First-principles data

Within rev-vdW-DF2, Ni(EtCp)2 adsorbed on Ni-terminated δ-Ni2Si(100) (axes b < a < c) is found to have a zero-point energy change on adsorption (ΔZPE) of 0 eV, an adsorbate net charge from Bader charge analysis of 0.01 e, a change in work function due to adsorption of one adsorbate per 1.57 nm² of -0.90 eV and a highest-frequency harmonic mode of the adsorbate of 3150 cm-1.

F at the Rh/TiN coincidence phase boundary with (111) planes facing each other and N-terminated TiN (one solute atom per 1.00 nm², matched at 16:13 surface cells, rotated by 13.9°, TiN strained by -0.4% and -0.4%) was studied in r2SCAN meta-GGA (remark: this method missed its lab check; an idealized interface, with no sites tried inside the TiN; a lower, rearranged form isn't counted; the host has moments that may be an artifact), where its ΔW_sep per solute atom (Rice-Wang), solute on the TiN fracture surface, negative for embrittlement equals -3.25 eV and its change in work of separation per unit area, solute on the TiN fracture surface equals -0.52 J/m^2.

The reaction SiH2Cl2(g) → SiH2Cl* + Cl* (dissociative adsorption; SiH2Cl goes to the N atom and Cl to the Ga atom) at two bonded surface atoms (bare Ga and bare N) on clean (10-10) surface of GaN (1.32 nm² cell) was studied in RPBE//r2SCAN+rVV10 (remark: not checked against measurements), where its E(product) − E(separated reactants) equals -1.70 eV.

Si2 adsorbed on Si-terminated Mo3Si(110) was studied in rev-vdW-DF2, where its adsorbate net charge from Bader charge analysis equals -0.27 e, its change in work function due to adsorption of one adsorbate per 1.35 nm² equals 0.05 eV and its highest-frequency harmonic mode of the adsorbate equals 306 cm-1.

Within DFT (PBEsol), Ag5 cluster on Mo(110) (lowest form found, unreacted with the surface) (remark: the same calculation in r2SCAN+rVV10 missed its lab check) is found to have a binding energy per atom relative to isolated adatoms (positive = bound) of 0.19 eV, an E_detach (one atom to an isolated adatom) of 0.29 eV, an energy per atom relative to the bulk metal of -0.14 eV, a binding energy per atom relative to free atoms (positive = bound) of 3.23 eV and a reaction energy for dissociation into adsorbed fragments of 3 and 2 atoms of 0.43 eV.

Within r2SCAN meta-GGA, an O atom (neighbours Ga at 1.87 Å (which has 4 O), Ga at 1.92 Å (4 O), Ga at 2.07 Å (5 O); 2.29 Å from the defect) at an O vacancy (charge +1; the missing O was bonded to 3 Ga; nearest metals Ga at 1.7 Å, Ga at 2.0 Å, Ga at 2.3 Å, Ga at 3.1 Å and Ga at 3.2 Å) in amorphous form of Ga2O3 (remark: not checked against measurements; a learned potential made the glass; this form is never the stable one in HSE06) is found to have a one-third of the trace of the ¹⁷O hyperfine tensor of -70.3 MHz, a ¹⁷O hyperfine principal value (smallest in magnitude) of -63.3 MHz, a ¹⁷O HFC tensor principal value of intermediate magnitude of -63.5 MHz and a largest-magnitude principal value of the ¹⁷O hyperfine tensor of -84.2 MHz.

Within r2SCAN+rVV10//rev-vdW-DF2, the splitting of adsorbed C2 into 2 adsorbed carbon atoms on the (110) face of CoSi2 terminated by cobalt and silicon (remark: not checked against measurements) is found to have a reaction energy for separately adsorbed reactants and products of 0.49 eV.

Within r2SCAN meta-GGA, platinum dialuminide (space group Fm-3m) (fluorite-type structure, in tension along [100], other stresses relaxed) (remark: not checked against measurements; approximate; only a few wavevectors were tested) is found to have an ideal strength (true stress, limited by elastic instability) of 7.39 GPa and a nominal tensile strain at the onset of instability of 8.9 %.

α-Al2O3(0001) (initially bare) at a coverage of 10.2 HF/nm² (1.37 nm² cell) was studied in r2SCAN+rVV10 (remark: a rebuilt layer, which a real surface needn't reach; from a provisional projection), where its average ICOHP of the F-Al bonds for added F coordinated to 2 Al equals -4.97 eV and its ICOBI_avg (F–Al) for added F with 2 F–Al bonds equals 0.35.

Within ωB97M-V with measured sublimation enthalpies and rev-vdW-DF2's formation energy of the solid, the reaction 1/2 [NiCl2]2(g) + 6 SiH2I2(g) → NiSi2(s) + 3 SiI4(g) + SiCl2(g) + 6 H2(g) (remark: this method missed its lab check) is found to have a reaction enthalpy at 298 K of -1.88 eV.

Within transition-state theory on ωB97M-V//r2SCAN+rVV10 with a CCSD(T) cluster correction, the reaction C2H2(g) → C2H2* (addition to dangling bonds; one C atom bonds to the bare site) at a bare C atom on otherwise H-covered diamond(111) (a neighbouring C bears H, 0.88 nm² cell) (remark: r2SCAN+rVV10 missed its lab check on barriers) is found to have a log10 of the number of barrier crossings per second per free site from the gas at 1 Torr, 700 °C of 2.4, a log10 of the number of barrier crossings per second per free site from the gas at 1 Torr, 900 °C of 2.6 and a log10 of the number of barrier crossings per second per free site from the gas at 1 Torr, 1100 °C of 2.8.

Within HSE06-D3(BJ)//r2SCAN+rVV10, the reaction O-H* + Ru(PhEt)(Et-chd) → O-Ru(PhEt)(Et-chd·H)* (Ru(PhEt)(Et-chd) = (1-ethyl-1,4-cyclohexadiene)(ethylbenzene)ruthenium) at a full inhibitor layer of (dimethylamino)trimethylsilane (bound by SiMe3(NMe2) + H* → SiC3H9* + C2H7N; 2.8 per nm²) on amorphous SiO2 with 4.1 OH per nm² (1.45 nm² cell) (remark: not checked against measurements; a higher saddle may lie on the way; a spectator ligand has slipped on or left its metal; an unconfirmed saddle; crowded by its periodic images; one patch of a glass that a learned potential made; the slab has a lower form) is found to have an activation energy from the adsorbed state of 3.83 eV.

Br adatom on the Si-terminated (10-12) surface of NbSi2 was studied in rev-vdW-DF2 (remark: this method missed its lab check on binding energies), where its harmonic ΔG_ads at 200 °C, 10 Pa equals -2.26 eV, its harmonic ΔG_ads at 300 °C, 10 Pa equals -2.05 eV and its harmonic ΔG_ads at 400 °C, 10 Pa equals -1.85 eV.

The reaction O-H* + Hf(MeCp)2Me2 → O-Hf(MeCp)2Me* + CH4 (Hf(MeCp)2Me2 = dimethylbis(methylcyclopentadienyl)hafnium) on amorphous HfO2 with 6.7×10¹⁴ OH/cm² (1.19 nm² cell) was studied in HSE06-D3(BJ)//r2SCAN+rVV10 (remark: not checked against measurements; one patch of a glass that a learned potential made), where its final-state energy with products adsorbed, relative to reactants at infinite separation equals -2.82 eV, its ΔEr for non-interacting reactants going to non-interacting products equals -2.51 eV, its ΔE, separated reactants → separated products, annealed surface equals -2.67 eV and its E_des of the gaseous product equals 0.31 eV.

the reaction CCHCHCC* → CCHCHC* + C* on Rh(211) was studied in optB88-vdW//rev-vdW-DF2 (remark: not checked against measurements), where its reaction energy for separately adsorbed reactants and products equals -0.18 eV.

the unimolecular decomposition AsF2Cl⁻ → F + AsFCl⁻ in vacuum was studied in ωB97M-V//ωB97X-D3(BJ) (remark: not checked against measurements), where its dissociation energy at 0 K equals 4.50 eV.

Within B2GP-PLYP-D3(BJ)//ωB97X-D3(BJ), gaseous CCl2I (name: dichloroiodomethyl radical) (remark: not checked against measurements) is found to have a vertical ionization energy of 8.01 eV, a vertical EA of 0.90 eV, an EA_ad of 2.10 eV and a vertical detachment energy of the anion of 3.06 eV.

Within PBEsol ΔSCF on r2SCAN+rVV10 geometries, a Mo atom (in C5MoO5; bonded to 5 C, and to 2 Pt of the surface) of the adsorbed product of the step Mo(CO)6 → Mo(CO)5* + CO* on bare Pt(111) (coverage 0.94 per nm²) (remark: its lab check passed, but had no case like this; the program warned about the relaxation's electronic state; its calibration, in a metal, may not carry over; the product may have lower forms; less sure for a transition metal in a compound) is found to have a Mo 3d5/2 binding energy (referenced to the Fermi level, calibrated to one measured line) of 227.63 eV.

a shorted parallel-plate capacitor made of (0001)-oriented WZ Zn0.67Mg0.33O and (111)-oriented, niobium-terminated NbN electrodes (8 cation planes thick, ordered alloy with zigzag chains of the rarer cation, rock-salt NbN strained to fit the film, single domain) was studied in r2SCAN+rVV10 (remark: not checked against measurements), where its minimum in-plane principal strain applied to the electrode to match the film (positive for tension) equals 4.0 % and its maximum principal strain of the electrode matched to the film (tensile positive) equals 4.0 %.

Within r2SCAN+rVV10, GaN in the flat-layer P6_3/mmc-type hexagonal structure (planarity imposed), 45.8% of cation sites occupied by Sc (stress-free, one quasi-random Ga26Sc22N48 cell) is found to have a cell volume per cation of 23.99 Å³ and a c/a of 1.286.

Within r2SCAN meta-GGA, an In atom (with a share of the trapped electrons; neighbours O at 2.09, 2.10, 2.14 and 2.19 Å; nearest metal In at 2.95 Å; 3.92 Å from the defect) at interstitial H (charge -1; as a hydroxyl; nearest metals In at 2.6 Å, In at 2.6 Å, Zn at 2.7 Å, In at 2.7 Å and In at 2.9 Å) in amorphous In-Zn-O with In:Zn = 1:1 (remark: a learned potential made the glass; it may ionize in a larger cell; metals trap two of the electrons, and in HSE06 such forms are almost never as stable as charge +1) is found to have a change in atomic-sphere s occupancy Δns (same atom, with the defect minus without) of 0.05.

Ta in place of one Al atom 2.7 Å below the Al-terminated γ-TiAl(110) surface (indices of the four-atom cell) was studied in r2SCAN+rVV10 on rescaled rev-vdW-DF2 geometries (remark: the same calculation in rev-vdW-DF2 missed its lab check on pure metals; the slab may have a lower magnetic state), where its substitution energy of Ta for Al relative to bulk Ta and bulk Al equals 1.28 eV and its segregation energy E_seg with respect to the same type of site at a depth of 5.5 Å (negative if this site is favoured) equals 0.07 eV.

Within ωB97M-V//ωB97X-D3(BJ), the EI fragmentation LaS + e⁻ → S⁺ + La + 2e⁻ in the gas phase (remark: not checked against measurements; includes a large, rough spin-orbit shift; an atom's spin-orbit lowering may be too small) is found to have a thermodynamic energy threshold E_thr at 0 K of 15.99 eV.

Within PBEsol + Boltzmann transport with a constant mean free path, S-phase MgCuAl2 (r2SCAN structure, axes a < c < b) (remark: not checked against measurements) is found to have a transverse ordinary magnetoresistance Δρ/ρ0 (three-axis mean, B × mean free path = 100 T·nm) of 2.1 %, a transverse ordinary magnetoresistance Δρ/ρ0 (three-axis mean, B × mean free path = 1000 T·nm) of 38 %, an orbital Δρ/ρ (B ∥ I, three-axis average, Bℓ = 100 T nm) of 1.2 % and an orbital Δρ/ρ (B ∥ I, three-axis average, Bℓ = 1000 T nm) of 20 %.